Calculated properties

PBE0-D3(BJ)//ωB97X-D3(BJ) gives the gas-phase dissociative electron attachment e⁻ + SnMe(NMe2)3 → Sn(NMe2)3⁻ + CH3 (remark: not checked against measurements) a thermochemical threshold energy at 0 K of 0.41 eV.
r2SCAN-D4//ωB97X-D3(BJ) predicts that the gas-phase DEA reaction SiHFClI + e⁻ → SiFClI + H⁻ (remark: not checked against measurements) has a thermochemical threshold energy at 0 K of 2.97 eV.
ωB97M-V//ωB97X-D3(BJ) gives the gas-phase dissociative ionization e⁻ + n-C3F7I → CF3CFCF2I⁺ (rearranged) + F + 2 e⁻ (parent molecule: heptafluoro-1-iodopropane) a thermochemical threshold energy at 0 K of 13.24 eV.
CCSD(T)//ωB97X-D3(BJ) predicts that the gas-phase DEA reaction WCl3(OH) + e⁻ → WCl2(OH) + Cl⁻ (remark: not checked against measurements) has a thermochemical threshold energy at 0 K of 0.15 eV.
CCSD(T)//ωB97X-D3(BJ) gives the gas-phase dissociative electron attachment e⁻ + AlMe(OH)2 → Al(OH)2 + CH3⁻ (remark: not checked against measurements) a thermochemical threshold energy at 0 K of 3.54 eV.
PBE0-D3(BJ)//ωB97X-D3(BJ) gives the gas-phase dissociative electron attachment e⁻ + BiPh3 → BiPh2⁻ + Ph (remark: not checked against measurements) a thermochemical threshold energy at 0 K of 1.16 eV.
ωB97M-V//ωB97X-D3(BJ) predicts that the gas-phase ion-pair formation e⁻ + SiMe(OEt)3 → Si(OEt)3⁺ + CH3⁻ + e⁻ (remark: not checked against measurements) has a thermochemical threshold energy at 0 K of 9.87 eV.
B2GP-PLYP-D3(BJ)//ωB97X-D3(BJ) predicts that the gas-phase dissociative ionization e⁻ + Ge(SMe)4 → Ge(SMe)3 + SMe⁺ + 2 e⁻ (remark: not checked against measurements) has a thermochemical threshold energy at 0 K of 12.27 eV.
ωB97M-V//ωB97X-D3(BJ) gives the gas-phase dissociative ionization e⁻ + InMe2(Me-amd) → InMe(Me-amd)⁺ + CH3 + 2 e⁻ (Me-amd: N,N'-dimethylacetamidinato) (remark: not checked against measurements) a thermochemical threshold energy at 0 K of 8.20 eV.
ωB97M-V//ωB97X-D3(BJ) gives the gas-phase dissociative electron attachment e⁻ + ZnCl(NC4H8) → ZnCl⁻ + NC4H8 (ligand: pyrrolidino) (remark: not checked against measurements) a thermochemical threshold energy at 0 K of 0.63 eV.
PBE0-D3(BJ)//ωB97X-D3(BJ) gives the process MoF3(g) + e⁻ → MoF2(g) + F⁺(g) + 2e⁻ (remark: not checked against measurements) a thermochemical threshold energy at 0 K of 22.76 eV.
ωB97M-V//ωB97X-D3(BJ) predicts that the process RuO2Br2(g) + e⁻ → RuOBr2(g) + O⁺(g) + 2e⁻ (remark: not checked against measurements; a ground state's spin is unsure) has a thermochemical threshold energy at 0 K of 17.31 eV.
PBE0-D3(BJ)//ωB97X-D3(BJ) predicts that the gas-phase dissociative electron attachment e⁻ + InMe(NCO) → In(NCO) + CH3⁻ (remark: not checked against measurements) has a thermochemical threshold energy at 0 K of 0.74 eV.
PBE0-D3(BJ)//ωB97X-D3(BJ) gives the gas-phase ion-pair formation e⁻ + Ag(CNMe) → Ag⁺ + CNMe⁻ (as loosely held pieces) + e⁻ (CNMe: methyl isocyanide) (remark: not checked against measurements) a thermochemical threshold energy at 0 K of 8.26 eV.
ωB97M-V//ωB97X-D3(BJ) predicts that the gas-phase DEA reaction PtO(OH)2 + e⁻ → Pt(OH)2 + O⁻ (remark: not checked against measurements; unsure, as CCSD(T) disagrees; a ground state's spin is unsure) has a thermochemical threshold energy at 0 K of 1.34 eV.
ωB97M-V//ωB97X-D3(BJ) predicts that the gas-phase dissociative electron attachment e⁻ + RhCp(C2H4) → RhCp⁻ + C2H4 (remark: not checked against measurements) has a thermochemical threshold energy at 0 K of 1.15 eV.
B2GP-PLYP-D3(BJ)//ωB97X-D3(BJ) gives the process Mo(O)H(g) + e⁻ → MoH(g) + O⁺(g) + 2e⁻ (remark: not checked against measurements) a thermochemical threshold energy at 0 K of 19.72 eV.
B2GP-PLYP-D3(BJ)//ωB97X-D3(BJ) gives the gas-phase dissociative ionization e⁻ + SiH2MeCl → SiH2Me + Cl⁺ + 2 e⁻ (remark: not checked against measurements) a thermochemical threshold energy at 0 K of 17.63 eV.
PBE0-D3(BJ)//ωB97X-D3(BJ) predicts that the gas-phase dissociative ionization e⁻ + Si(OMe)3(O2CH) → Si(OMe)3⁺ + O2CH + 2 e⁻ (remark: not checked against measurements) has a thermochemical threshold energy at 0 K of 11.38 eV.
B2GP-PLYP-D3(BJ)//ωB97X-D3(BJ) gives the gas-phase dissociative electron attachment e⁻ + InMePh → InMe⁻ + Ph (remark: not checked against measurements) a thermochemical threshold energy at 0 K of 1.47 eV.
CCSD(T)//ωB97X-D3(BJ) gives the gas-phase dissociative electron attachment e⁻ + AlMe2(tBu) → AlMe2⁻ + tBu (remark: not checked against measurements) a thermochemical threshold energy at 0 K of 2.03 eV.
PBE0-D3(BJ)//ωB97X-D3(BJ) predicts that the gas-phase dissociative electron attachment e⁻ + IrCp(CO)(PH3) → Ir(CO)(PH3)⁻ + Cp (remark: not checked against measurements) has a thermochemical threshold energy at 0 K of 2.70 eV.
B2GP-PLYP-D3(BJ)//ωB97X-D3(BJ) predicts that e + MoS3 → S + MoS2+ + 2e (dissociative ionization, gas phase) (remark: not checked against measurements; the double hybrid and the other functionals disagree; spin-contaminated) has a thermochemical threshold energy at 0 K of 13.17 eV.
ωB97M-V//ωB97X-D3(BJ) gives the gas-phase dissociative ionization e⁻ + Sn(vinyl)3 → Sn(vinyl)2 + C2H3⁺ + 2 e⁻ (remark: not checked against measurements) a thermochemical threshold energy at 0 K of 10.30 eV.